Crystal  Space group  Theory  Direct optical absorption onset E_onset at 1 μm⁻¹ [eV]  Calculated E_onset − E_g [eV]  Direct optical absorption onset E_onset at 10 μm⁻¹ [eV]  α at 589 nm (direct transitions only) [per μm]  Theoretical maximum power conversion efficiency of a 0.5 μm thick solar cell from direct absorption [%]
Ba4SrF10  I4/m  r2SCAN shifted to the HSE06 gap  8.89  0.14  9.47  0.00  0.0
RaAm(CO3)2F  R-3m  r2SCAN shifted to the HSE06 gap  3.39  0.17  3.39  0.00  1.5
Ru(HF2)F3  C2/c  r2SCAN+rVV10 shifted to the HSE06 gap  3.42  0.10  4.02  0.00  1.0
beta-Tl2UO2(TeO3)2  -  r2SCAN+rVV10 shifted to the HSE06 gap  3.40  0.11  4.14  0.00  1.5
Ba7Sn(BO3)6  R-3  r2SCAN shifted to the HSE06 gap  5.89  0.46  6.89  0.00  0.0
Hf2ON2  P1  r2SCAN shifted to the HSE06 gap  3.70  0.63  4.23  0.00  1.2
Sr3CaH4Br4  P4mm  r2SCAN+rVV10 shifted to the HSE06 gap  5.28  0.46  5.79  0.00  0.0
K2Li2CdF6  C2/m  r2SCAN shifted to the HSE06 gap  7.66  0.67  8.18  0.00  0.0
LaHO  P4/nmm  r2SCAN shifted to the HSE06 gap  4.09  0.68  4.62  0.00  0.0
RbNpTaO6  Imma  r2SCAN shifted to the HSE06 gap  3.94  0.51  4.19  0.00  0.2
RbBa2IO6  R-3  r2SCAN shifted to the HSE06 gap  5.30  0.65  6.16  0.00  0.0
CaAl2Si2O7(OH)2·H2O  Pna2_1  r2SCAN shifted to the HSE06 gap  7.61  0.48  8.66  0.00  0.0
Sr2EuI6  C2/m  r2SCAN+rVV10 shifted to the HSE06 gap  3.36  0.08  6.74  0.00  1.9
BaEu6H2Si3B6O26  P6mm  r2SCAN shifted to the HSE06 gap  3.30  0.01  3.36  0.00  2.2
UO2Br2·3H2O  P21/c  r2SCAN shifted to the HSE06 gap with spin–orbit coupling  3.09  0.02  3.14  0.00  3.6
NaCrF4  P2_1/c  r2SCAN+U shifted to the HSE06 gap  5.35  0.27  7.07  0.00  0.0